DFT (r2SCAN) gives Y3RhPt2In2Sn (Amm2) an average imaginary part of the interband relative permittivity (800–2500 nm) of 22.